Calculated properties

Sr2CaO3 (P-3m1), +1.2% biaxial strain in the (0001) plane
functional: rigid-ion Morse (force field)
lowest optical phonon at the zone centre (negative if imaginary): 109.1 cm⁻¹

wurtzite MgO (P63mc), on the lattice of ZnO
functional: GGA-PBEsol
lowest optical phonon at the zone centre (negative if imaginary): 170.2 cm⁻¹

γ-P₃N₅ (Imm2)
functional: LDA
lowest optical phonon at the zone centre (negative if imaginary): 261.3 cm⁻¹
mean electronic relative permittivity: 5.326
long-wavelength refractive index (mean over directions): 2.308

InBSbAs (P3m1)
functional: PET-OMat-S (machine-learned potential)
lowest optical phonon at the zone centre (negative if imaginary): 42.39 cm⁻¹

Ag₂MnSi (Fm-3m)
functional: PET-OMat-S (machine-learned potential)
lowest optical phonon at the zone centre (negative if imaginary): 108.9 cm⁻¹

MgTiSe₃ (P4mm)
functional: SevenNet-l3i5+D3(BJ) (machine-learned potential)
lowest optical phonon at the zone centre (negative if imaginary): -47.63 cm⁻¹

LiAgIn2Te4 (I-4)
functional: PET-OMAD-S (machine-learned potential)
lowest optical phonon at the zone centre (negative if imaginary): 38.49 cm⁻¹

wurtzite GaAs (P6₃mc)
functional: GGA-PBEsol
lowest optical phonon at the zone centre (negative if imaginary): 53.76 cm⁻¹

InAlN2 (Pmn21)
functional: GGA-PBE
lowest optical phonon at the zone centre (negative if imaginary): 101.0 cm⁻¹

CdZnHg₂Te₄ (P-42m), uniaxial strain ε = +2% along [001]
functional: Stillinger-Weber (force field)
lowest optical phonon at the zone centre (negative if imaginary): 55.85 cm⁻¹

Zn₄S₂SeTe (Pmm2)
functional: GGA-PBEsol
lowest optical phonon at the zone centre (negative if imaginary): 52.03 cm⁻¹

HfSeTe, nanosheet
functional: PET-OMat-S (machine-learned potential)
lowest optical phonon at the zone centre (negative if imaginary): 68.48 cm⁻¹